At the r²SCAN level, Li$_4$Cl$_3$Br [Pm-3m, no. 221] shows an enthalpy of formation of -2.00 eV per atom.

At the SevenNet-l3i5+D3(BJ) (machine-learned potential) level, BiSeCl [Pmmn] shows a volume of 29.2 Å3/atom.

According to DSH, RbNaZnS$_2$ [C2/c, no. 15] has a calculated band gap E$_g$ of 4.54 eV.

At the LDA level, Ti$_3$Ga [Pm-3m, no. 221] (remark: doubtful) shows an average electron speed at the Fermi level of 2.177 10⁵ m/s.

According to r²SCAN+SOC, Rb$_4$Na$_2$PAs [P-6m2, no. 187] has an electron effective mass of 0.15 m₀.

At the PET-OMat-S (machine-learned potential) level, Ir$_2$CuGa [Fm-3m, no. 225] shows a K$_0$ of 227 GPa.

According to SevenNet-0 (machine-learned potential), LaCoNiB2 [I-4m2] (remark: without LO-TO splitting) has a highest Γ-point phonon frequency of 525 cm^-1.

According to rVV10, CaCuPtSi2 [I-4m2] (+2.4% biaxial strain in the (001) plane) has a DOS within ~0.2 eV of E$_F$ of 0.444 states/eV per atom, a strain energy per atom of 7.934 meV per atom and a mean biaxial stress (tension positive) of 3.039 GPa.